Crystal, System, Theory, Remark, Thermochemical threshold at 0 K [eV]
electron ionization of gaseous CH2SiH3 with neutral loss of SiH3 to leave CH2⁺ and 2 free electrons, parent molecule: silylmethyl radical, r2SCAN-D4//ωB97X-D3(BJ), not checked against measurements, 14.57